Simulation summary

## palladium tin antimonide (Pd$_{6}$SnSb$_{2}$) (No. 189), (10$\bar{1}$0) surface, film thickness 19.3 Å
r2SCAN results
surface energy: 1.03 J/m2